Simulation summary

Q: What does r²SCAN+rVV10 give for the band of the twist of SiH2 bonded to Cl and Si (one mode per cell) at the reacting site after the step SiH2Cl2(g) → SiH2Cl* + Cl* (at the two atoms of one dimer (bare Si and bare Si)) on Si (001) (2×1 phase, H-capped elsewhere) (2.4 nm² per periodic cell) (remark: not checked against measurements; this method's intensities are noisy on Si and Ge, and weak ones by twofold or more; the product may have lower forms)?
A: The integrated IR absorption intensity per cell, polarised along the surface normal is 0.0 km/mol.

Task: estimate the B3LYP-D4/C-PCM with no outer waters result for [Ga(C4H5O6)(H2O)5]2+ in water (octahedral, singlet, ligand bound by 1 carboxyl O, protonated at alcohol O ×2 and carboxyl O; ligand, in any protonation state: L-tartrate).
Answer: Ga–O(carboxyl) bond length 1.935 Å, shortest Ga–O(water) distance 1.997 Å and largest Ga–Ow bond distance 2.017 Å

Q: What does DD-PBE0 on HSE06 geometries give for a native nitrogen interstitial next to a boron-on-gallium substitution in wurtzite gallium(III) nitride (charge 0, spin 1/2, about Cs symmetry, nucleus: Ga with 4 N at 1.92 to 1.94 Å, 2.97 Å from the atom with the most spin)?
A: The CQ(⁶⁹Ga) is 11.8 MHz and the site spin magnetisation (Voronoi-cell integration) is 0.001 electrons.

Q: What does rev-vdW-DF2//r²SCAN+rVV10 give for the etch step *WO2 + *F → WO2F(g) (the W is an adatom, and takes F from the terrace) on (110) surface of tungsten carrying 3.5 F per nm² on the terrace (1.13 nm² slab cell) (remark: not checked against measurements; a higher saddle may lie on the way; the open-shell product is less sure)?
A: The overall activation energy with desorption included, taken as the largest climb from any state to a later one is 5.20 eV.

Q: What does r²SCAN+rVV10 give for the reaction (O)2Al(OiPr)* + H2O → (O)2Al(OH)* + iPrOH (co-reactant's ligand exchange; following O-H* + AlMe2(OiPr) → O-AlMe(OiPr)* + CH4 and then O-H* + O-AlMe(OiPr)* → (O)2Al(OiPr)* + CH4; the grafted Al is bonded to one Al, two O and one OH of the surface) on hydroxylated (0001) surface of α-Al2O3 with a bridging OH density of 15.3 nm⁻² (in-plane supercell area 1.37 nm²)?
A: The ZPE contribution to the surface reaction barrier Ea, referenced to the adsorbed reactant is -0.12 eV, the change in the transition-state energy on including ZPE, versus separated reactants is 0.00 eV, the ΔE_ZPE of adsorption, prior to reaction is 0.12 eV and the ΔZPE of reaction (separated reactants → separated products) is 0.03 eV.

Q: What does a collision-limit estimate on CCSD(T)//PBE0-D3(BJ) give for the gas-phase reaction ZnH(iBu) → ZnH + iBu (remark: not checked against measurements)?
A: The log10 of the upper-bound first-order rate constant (s⁻¹) in the high-pressure limit at 200 °C is -15.7, the log10 of the upper-bound first-order rate constant (s⁻¹) in the high-pressure limit at 300 °C is -9.7 and the log10 of the upper-bound first-order rate constant (s⁻¹) in the high-pressure limit at 400 °C is -5.5.

Q: What does transition-state theory on ωB97M-V//r²SCAN+rVV10 give for tetraisopropoxohafnium adsorbed on a full inhibitor layer of (dimethylamino)trimethylsilane (bound by SiMe3(NMe2) + H* → SiC3H9* + C2H7N; 2.8 per nm²) on a-SiO2 (4.1 OH/nm²) (in-plane cell area 1.45 nm²) (remark: not checked against measurements; one patch of a glass that a learned potential made; the slab has a lower form; with estimated vibrations)?
A: The kB T² d ln k_des/dT for molecular desorption at 250 °C is 0.83 eV, the log10 of the rate coefficient for molecular desorption in s⁻¹ at 150 °C is 10.0 and the log10 of the rate coefficient for molecular desorption in s⁻¹ at 250 °C is 11.9.

Q: What does B2GP-PLYP-D3(BJ)//ωB97X-D3(BJ) give for the gas-phase dissociative ionization e⁻ + W(vinyl)F5 → W(vinyl)F4 + F⁺ + 2 e⁻ (remark: not checked against measurements)?
A: The thermochemical threshold at 0 K is 21.54 eV.

Task: estimate the HSE06 ΔSCF on r²SCAN+rVV10 geometries result for a Ti atom (bonded to 4 Br, and to N of the surface) of intact adsorbed TiBr4 on Si3N4(0001) (β phase, NH2: 6.0 nm⁻², NH: 6.0 nm⁻²) (surface coverage 0.67 nm⁻²) (remark: not checked against measurements; less sure, as electrons probably drifted into a level that the hole pulls down; less sure for a transition metal in a compound).
Answer: titanium 2p3/2 core-electron binding energy shift (ΔCEBE) from Ti bonded to 4 Br in gaseous TiBr4 -2.69 eV

Q: What does r²SCAN give for cleavage on the (110) plane of Rh [Fm-3m] (cut between atomic planes 1.34 Å apart) (remark: r2SCAN probably overstates the clean faces' magnetism)?
A: The rigid-body separation energy E_sep at a crack opening of 1.05 Å is 2.883 J m-2, the rigid-body separation energy E_sep at a crack opening of 1.4 Å is 3.696 J m-2, the rigid-body separation energy E_sep at a crack opening of 1.9 Å is 4.490 J m-2, the rigid-body separation energy E_sep at a crack opening of 2.6 Å is 5.062 J m-2, the rigid-body separation energy E_sep at a crack opening of 3.6 Å is 5.364 J m-2 and the energy per unit area to pull the two halves far apart without relaxation is 5.459 J m-2.

Q: What does r²SCAN+rVV10 give for h-BN-like ZnO with 16.7% Mg substitution on the cation sublattice, layers constrained to be planar (in-plane lattice fixed to that of wurtzite (0001) at +1% biaxial strain, one Zn40Mg8O48 special quasirandom structure)?
A: The V/N_cation is 21.63 Å³, the c/a ratio is 1.437 and the average in-plane stress (positive = tensile, negative = compressive) is -16.5 GPa.

Q: What does HSE give for an interstitial ruthenium atom in monoclinic hafnia [P21/c] (remark: a lower state may be missing; less sure for a partly filled d or f shell; the host's gap may be too narrow; this method missed its lab check)?
A: The transition level ε(0/+1) measured from the VBM is 3.85 eV, the transition level ε(0/+1) measured down from the CBM is 1.83 eV, the transition level ε(-2/0) measured from the VBM is 4.90 eV and the transition level ε(-2/0) measured down from the CBM is 0.78 eV.

Task: estimate the PBE0-D3(BJ)//ωB97X-D3(BJ) result for the gas-phase dissociative electron attachment e⁻ + InHMe → InH + CH3⁻ (remark: not checked against measurements).
Answer: thermochemical threshold at 0 K 1.23 eV

Task: estimate the HSE result for a boron-on-selenium substitution in γ-indium monoselenide [R3m] (3a site, CN = 3 (In), d_avg = 2.65 Å).
Answer: transition level ε(-1/0) measured from the VBM 0.34 eV and transition level ε(-1/0) measured down from the CBM 0.81 eV

Q: What does CCSD(T)//ωB97X-D3(BJ) give for the gas-phase ion-pair formation e⁻ + AlMe(OSiH3) → AlMe⁺ + SiH3O⁻ + e⁻ (remark: not checked against measurements)?
A: The thermochemical threshold at 0 K is 8.88 eV.

Task: estimate the a mean-field microkinetic model on rev-vdW-DF2 (worse than guessing on published processes) result for thermal ALD of TiSi2 on Si-terminated C54-TiSi2(111) from Ti(N(CH3)2)4, then SiH3Cl (doses: 10 Pa for 2 s then 100 Pa for 10 s, with 5 s purges) (remark: this model missed its lab check; growth from the precursor alone may be false; the model has no sink for the precursor's carbon, so any that stays limits growth; saturation is unsure, as dense layers rebuild the surface; no growth of TiSi2, with solid SiC favoured; that may be false, as this functional puts deposition too far uphill).
Answer: net Si loading per cycle at T = 100 °C 0.00 atoms/nm², net Ti loading per cycle at T = 100 °C 0.00 atoms/nm², net Si loading per cycle at T = 200 °C 0.00 atoms/nm² and net Ti loading per cycle at T = 200 °C 0.00 atoms/nm²